Simulation summary

| Crystal | Space group | Method | E(VB) − E(VB−1) [eV] |
|---|---|---|---|
| Rb3KBr4 | Cmmm | r2SCAN+rVV10 | 0.00 |
| SnS2 | Ibam | r2SCAN+rVV10 | 0.05 |
| C<sub>12</sub>H<sub>13</sub>CdCl<sub>2</sub>N<sub>5</sub> | P-1, #2 | r2SCAN+rVV10 | 0.00 |
| AgCuZrS<sub>3</sub> | Pnma, #62 | r2SCAN | 0.00 |